Computed values

Q: What does MACE-MPA-0 (machine-learned potential) give for Hf3Ru3BiAs2 in P3 (+4.5% (0001) biaxial strain, out-of-plane dimension fixed)?
A: The strain energy Es is 67.80 meV atom⁻¹ and the ⟨σ∥⟩ (tension positive) is 11.05 GPa.

Task: estimate the SevenNet-l3i5 (machine-learned potential) result for ordered Ga0.5Al0.5N in P3m1 (+1% (0001) biaxial strain, out-of-plane dimension fixed).
Answer: strain energy Es 3.134 meV atom⁻¹ and ⟨σ∥⟩ (tension positive) 4.409 GPa

Q: What does MACE-MPA-0 (machine-learned potential) give for TiGeSi2O8 in Immm (+2% isotropic strain within the (100) plane)?
A: The strain energy Es is 8.939 meV atom⁻¹ and the ⟨σ∥⟩ (tension positive) is 7.520 GPa.

Task: estimate the rigid-ion Morse (force field) result for ordered Sn0.5Ge0.5O2 in Cmmm (-1.5% isotropic strain within the (010) plane).
Answer: strain energy Es 10.19 meV atom⁻¹ and ⟨σ∥⟩ (tension positive) -10.58 GPa

Task: estimate the PET-OMat-S+D3(BJ) (machine-learned potential) result for ordered Ge0.5Si0.5O2 in Cmmm (+2% isotropic strain within the (001) plane).
Answer: strain energy Es 8.383 meV atom⁻¹ and ⟨σ∥⟩ (tension positive) 7.269 GPa

Task: estimate the PET-OMat-S (machine-learned potential) result for MnP-type nickel monosilicide in Pnma (+1.5% shear deformation between [010] and [100]) (remark: doubtful: it relaxed to a cell whose proportions differ from the given one's by over 8%).
Answer: strain energy Es 1.005 meV atom⁻¹ and shear stress 1.757 GPa

Task: estimate the MACE-MPA-0 (machine-learned potential) result for Fe3PtNi8 in Pmmm (-3% isotropic strain within the (001) plane).
Answer: strain energy Es 22.34 meV atom⁻¹ and ⟨σ∥⟩ (tension positive) -10.98 GPa

Q: What does EAM (force field) give for FeCo4Ni in P3m1 (+0.5% isotropic strain within the (0001) plane)?
A: The strain energy Es is 0.577 meV atom⁻¹ and the ⟨σ∥⟩ (tension positive) is 1.645 GPa.

Task: estimate the r²SCAN result for Ga2AlAsSb2 in P3m1 (+1.5% (0001) biaxial strain, out-of-plane dimension fixed).
Answer: strain energy Es 5.247 meV atom⁻¹ and ⟨σ∥⟩ (tension positive) 2.003 GPa

Q: What does GFN1-xTB (tight binding) give for wurtzite indium nitride in P63mc (+3% isotropic strain within the (10-10) plane)?
A: The strain energy Es is 12.05 meV atom⁻¹ and the ⟨σ∥⟩ (tension positive) is 3.626 GPa.

Q: What does MACE-MPA-0+D3(BJ) (machine-learned potential) give for AlNbN2Br2 in Pm (+1% biaxial strain in the (100) plane) (remark: doubtful: it relaxed to a cell whose proportions differ from the given one's by over 8%)?
A: The strain energy Es is 2.551 meV atom⁻¹ and the ⟨σ∥⟩ (tension positive) is 2.105 GPa.

Task: estimate the r²SCAN result for CdSnSiGeO7 in P1 (uniaxial [010] strain of -1.2%).
Answer: strain energy Es 0.779 meV atom⁻¹ and applied uniaxial stress (σ > 0 for tension) -1.615 GPa

Q: What does MACE-MPA-0 (machine-learned potential) give for Al3P2As in P-3m1 (+1% isotropic strain within the (0001) plane)?
A: The strain energy Es is 1.642 meV atom⁻¹ and the ⟨σ∥⟩ (tension positive) is 1.548 GPa.

Task: estimate the PBE result for ordered Ge0.75Si0.25 in R3m (+2.4% (11-20) biaxial strain, out-of-plane dimension fixed).
Answer: strain energy Es 13.17 meV atom⁻¹ and ⟨σ∥⟩ (tension positive) 3.605 GPa

Q: What does PET-OMAD-S (machine-learned potential) give for nickel diarsenide in C2/c (uniaxial [001] strain of +3%)?
A: The strain energy Es is 10.67 meV atom⁻¹ and the applied uniaxial stress (σ > 0 for tension) is 6.641 GPa.

Task: estimate the PET-OMAD-S+D3(BJ) (machine-learned potential) result for KAgAlF5 in Pmmm (+2.25% shear strain between [001] and [100]).
Answer: strain energy Es 0.408 meV atom⁻¹ and shear stress 0.408 GPa

Task: estimate the PBEsol+D3 result for copper indium diselenide in P-4m2 (-1% isotropic strain within the (001) plane).
Answer: strain energy Es 0.885 meV atom⁻¹ and ⟨σ∥⟩ (tension positive) -0.549 GPa

Task: estimate the r²SCAN result for zirconium silicate in P4/nbm (+3% shear deformation between [100] and [001]).
Answer: strain energy Es 3.404 meV atom⁻¹ and shear stress 3.699 GPa

Q: What does AM05+U give for antiferrodistortive strontium titanate (-3% isotropic strain within the (001) plane)?
A: The strain energy Es is 23.32 meV atom⁻¹ and the ⟨σ∥⟩ (tension positive) is -10.39 GPa.

Task: estimate the PET-OMAD-S (machine-learned potential) result for potassium tungstate in C2/m (+1.6% (001) biaxial strain, out-of-plane dimension fixed).
Answer: strain energy Es 1.874 meV atom⁻¹ and ⟨σ∥⟩ (tension positive) 0.985 GPa

Q: What does rigid-ion Morse (force field) give for SnSi2O6 in C2 (uniaxial [001] strain of +2%, laterally clamped)?
A: The strain energy Es is 1.036 meV atom⁻¹ and the applied uniaxial stress (σ > 0 for tension) is 1.131 GPa.

Q: What does PET-OMat-S+D3(BJ) (machine-learned potential) give for ordered Mg0.5Zn0.5Se in R3m (uniaxial [11-20] strain of +0.5%)?
A: The strain energy Es is 0.115 meV atom⁻¹ and the applied uniaxial stress (σ > 0 for tension) is 0.295 GPa.

Task: estimate the vdW-DF-cx result for Li4PCl in R-3m (-1.5% isotropic strain within the (0001) plane).
Answer: strain energy Es 2.136 meV atom⁻¹ and ⟨σ∥⟩ (tension positive) -1.252 GPa

Task: estimate the SevenNet-l3i5 (machine-learned potential) result for Mg3Zn3W2N8 in Pm (+3% biaxial strain in the (001) plane, other dimensions held).
Answer: strain energy Es 18.33 meV atom⁻¹ and ⟨σ∥⟩ (tension positive) 7.112 GPa

Q: What does PET-OMAD-S (machine-learned potential) give for Zr2SnPtS8 in C2/m (+2.4% (100) biaxial strain, out-of-plane dimension fixed)?
A: The strain energy Es is 7.140 meV atom⁻¹ and the ⟨σ∥⟩ (tension positive) is 2.104 GPa.

Task: estimate the Tersoff (force field) result for ordered Ge0.3Si0.7 in R3m (-1.6% isotropic strain within the (010) plane).
Answer: strain energy Es 6.554 meV atom⁻¹ and ⟨σ∥⟩ (tension positive) -3.231 GPa

Task: estimate the Tersoff (force field) result for ordered Si0.125Ge0.875 in P-43m (-2% isotropic strain within the (110) plane).
Answer: strain energy Es 10.53 meV atom⁻¹ and ⟨σ∥⟩ (tension positive) -3.909 GPa

Q: What does PBE give for SiC7 in P-43m (+0.8% biaxial strain in the (001) plane)?
A: The strain energy Es is 2.133 meV atom⁻¹ and the ⟨σ∥⟩ (tension positive) is 6.160 GPa.

Q: What does PET-OMAD-S (machine-learned potential) give for Mg2ZnO3 in C2/m (-1% isotropic strain within the (010) plane)?
A: The strain energy Es is 2.281 meV atom⁻¹ and the ⟨σ∥⟩ (tension positive) is -3.821 GPa.

Q: What does PBE give for Mg6CdZnO8 in P4/mmm (-0.75% biaxial strain in the (001) plane)?
A: The strain energy Es is 1.095 meV atom⁻¹ and the ⟨σ∥⟩ (tension positive) is -2.069 GPa.

Task: estimate the EDIP (force field) result for 21R-silicon carbide in R3m (-2% isotropic strain within the (0001) plane).
Answer: strain energy Es 13.64 meV atom⁻¹ and ⟨σ∥⟩ (tension positive) -10.79 GPa

Task: estimate the PBEsol+U result for Cu2CdSnO4 in C2/m (-1% isotropic strain within the (001) plane).
Answer: strain energy Es 1.932 meV atom⁻¹ and ⟨σ∥⟩ (tension positive) -2.110 GPa